DFT results

- Al₃P₂As (P-4m2, No. 115), neutral Al monovacancy (V_Al) (site 2 of 4), 48-atom supercell, elemental reference states: PBEsol (remark: doubtful: the cell, or its vacuum, may be too small for this result) E_form 4.15 eV
- Ba₂Pt₃ZnSi₄ (P-4m2, No. 115), neutral Zn on the Pt site (Zn_Pt) (5-fold site), 30-atom supercell, elemental reference states: LDA (remark: doubtful: it includes the strain energy of another functional's geometry) E_form 1.66 eV
- Hf₃MnIr₂ (P4/mmm, No. 123), neutral Mn monovacancy (V_Mn), 24-atom supercell, elemental reference states: HSE06 (remark: doubtful: it includes the strain energy of another functional's geometry) E_form 0.46 eV
- Ca₃Mg₄La (P4/mmm, No. 123), neutral native Ca interstitial (Caᵢ), 32-atom supercell, elemental reference states: optB88-vdW (remark: doubtful: it includes the strain energy of another functional's geometry) E_form 2.16 eV
- VRh3 (P63/mmc), neutral Rh-on-V antisite, 24-atom cell, V-rich: MACE-MPA-0 (machine-learned potential) E_form 2.11 eV
- Y₂TiPt₃Al₄ (P-4m2, No. 115), neutral Al on the Pt site (Al_Pt) (8-fold site), 30-atom supercell, elemental reference states: HSE06 (remark: doubtful: it includes the strain energy of another functional's geometry) E_form 1.50 eV
- ZrInSb₂ (Amm2, No. 38), neutral H interstitial (Hᵢ), 24-atom supercell, elemental reference states: BLYP (remark: doubtful: it includes the strain energy of another functional's geometry) E_form 0.80 eV
- Ga₆PAs₂Sb₃ (P1, No. 1), neutral Ga monovacancy (V_Ga) (site 6 of 6), 24-atom supercell, elemental reference states: revTPSS (remark: doubtful: it includes the strain energy of another functional's geometry) E_form 2.14 eV
- GeSiC (P1, No. 1), neutral Ge monovacancy (V_Ge) (site 1 of 4), 48-atom supercell, elemental reference states: r2SCAN E_form -0.60 eV
- WVS₃Te (P3m1, No. 156), neutral S on the Te site (S_Te) (next to 3 W), 36-atom supercell, elemental reference states: SevenNet-l3i5 (machine-learned potential) (remark: doubtful: it includes the strain energy of another functional's geometry) E_form -1.37 eV
- Y₂FeAl₄Ge₂ (I4/mmm, No. 139), neutral Y monovacancy (V_Y), 36-atom supercell, elemental reference states: r2SCAN E_form 3.71 eV
- Sc₂ZrAlC (P4/mmm, No. 123), neutral Sc monovacancy (V_Sc), 30-atom supercell, elemental reference states: r²SCAN+D3(BJ) E_form 3.83 eV
- SnGe6Si (R3), neutral Ge-on-Sn antisite, 32-atom cell, from the pure elements: PBEsol E_form -0.04 eV
- InGaAl₂P₄ (I-4, No. 82), neutral P monovacancy (V_P), 32-atom supercell, elemental reference states: r²SCAN+D3(BJ) E_form 3.80 eV
- Ge₃SiC₄ (P-6m2, No. 187), neutral Si on the Ge site (Si_Ge) (site 2 of 2), 32-atom supercell, elemental reference states: rVV10 E_form -1.22 eV
- YAgAl (P-6m2), neutral Y-on-Ag antisite, 36-atom cell, from the pure elements: r²SCAN+SOC (remark: doubtful: it includes the strain energy of another functional's geometry) E_form 1.66 eV
- Ge₂Bi₂STe₄ (R3m, No. 160), neutral Te monovacancy (V_Te) (next to 3 Ge), 36-atom supercell, elemental reference states: r2SCAN (remark: doubtful: it includes the strain energy of another functional's geometry) E_form 2.51 eV
- TaNb₂Mn₃ (P4/mmm, No. 123), neutral H interstitial (Hᵢ), 24-atom supercell, elemental reference states: MS1 (remark: doubtful: it includes the strain energy of another functional's geometry) E_form 0.25 eV
- Rh3Cu (I4/mmm), neutral Cu-on-Rh antisite (site 1 of 2), 32-atom cell, Cu-rich: vdW-DF3-opt1 (remark: doubtful: it includes the strain energy of another functional's geometry) E_form 0.54 eV
- Sr2CaPt8Pd (C2/m), neutral Pt vacancy (7-fold site), 36-atom cell, from the pure elements: HSE06 (remark: doubtful: it includes the strain energy of another functional's geometry) E_form 1.87 eV
- In₃AlAs₄ (R-3m, No. 166), neutral Al on the As site (Al_As) (next to 6 In), 32-atom supercell, elemental reference states: HSE06 (remark: doubtful: it includes the strain energy of another functional's geometry) E_form 0.72 eV
- Hf₃ZrRu₄ (Pmmm, No. 47), neutral Hf monovacancy (V_Hf) (site 1 of 2), 32-atom supercell, elemental reference states: HSE06 (remark: doubtful: it includes the strain energy of another functional's geometry) E_form 4.63 eV
- CaZrCu₂ (P4/mmm, No. 123), neutral Cu on the Zr site (Cu_Zr), 32-atom supercell, elemental reference states: PBEsol E_form 0.95 eV
- Hg2Zn5S6Te (R3m), neutral S vacancy (site 5 of 6), 42-atom cell, from the pure elements: LDA (remark: doubtful: it includes the strain energy of another functional's geometry) E_form 4.40 eV